DFT results

Compound  Case  Method  Remark  EB(Al 2p) relative to EF, calibrated to one measured peak [eV]
Ti3AlC(001)/a-HfO2/Ti3AlC(001) stack  Al atom (bonded to 1 O at 2.01 Å and 8 Ti at 2.74 to 3.12 Å; in the electrode's outer plane) in a stack  r2SCAN ΔSCF  atoms' shifts narrowly missed their lab check; one small model of the interface; the stack's own moments are left out  72.55